First-principles data

1. hydroxylated (101) face of α-cristobalite SiO2 with 4.9 OH nm⁻² present as single silanols, gain peak (mostly the O-H stretch of OH bonded to Si) in the infrared difference spectrum (after less before, reacting groups only, field normal to the surface, 20 cm-1 line width) of the step O-SiMe3* + WF6 → O-WF5* + SiMe3F (earlier: SiMe3(NMe2) binds at O-H and loses NMe2 as HNMe2), 1.6 nm² cell: r2SCAN+rVV10 (remark: such values missed their lab check in r2SCAN+rVV10; the product may have lower forms) harm. freq. 3837 cm⁻¹
2. bare Ru(0001), band of the torsion of CH3 bonded to three Ru (one mode per cell) at the reacting site after the step AlMe2(OiPr) → AlMe(OiPr)* + Me*, 1.0 nm² cell: rev-vdW-DF2 (remark: not checked against measurements; the product may have lower forms) IR intensity per cell with the field normal to the surface 0.0 km/mol
3. fluorinated monoclinic HfO2(001) with 7.6 × 10¹⁴ bridging F atoms/cm², surface Hf atom (bonded to 4 O and 2 F, and to Br of the adsorbate; 0.9 Å below the adsorbate-free surface's top heavy atom) beside reacted HBr (split into Br (on Hf) and H (on O)), coverage 0.95 per nm²: r2SCAN ΔSCF on r2SCAN+rVV10 geometries (remark: its lab check passed, but had no case like this; one of several forms of this termination; the surface is metastable, as it has a lower form; its calibration, in a metal, may not carry over; other products may be lower; less sure for a transition metal in a compound) Hf 4f7/2 binding energy (referenced to the vacuum level of the adsorbate-free surface, calibrated to one measured line) 23.02 eV
4. Mo (Im-3m, #229), brittle cleavage along a (100) sheet of Zn solutes occupying Mo lattice sites, 2.52 Zn per nm² or 1 per 4 primitive cells of the plane, neutral cell, cut between atomic planes 1.58 Å apart: PBEsol on rescaled r2SCAN geometries (remark: not checked against measurements; may be of another magnetic state) ideal work of separation to form two relaxed surfaces 6.27 J m-2